crystal; case; theory; remark; spacing of the (q/q−1) and (q+1/q) charge transition levels, U_eff = ε(q/q−1) − ε(q+1/q), at q = -1 [eV]
substitutional Zn on an Hf site near the amorphous HfO2/amorphous In3GaZn2O8 interface; a-HfO2 side, 5.4 Å from interface 1, site with 6 O nearest neighbors; HISS; "one site in one model; involves a charge at which the stack's own anions bond to each other; the same calculation in HSE06 missed its lab check"; -1.00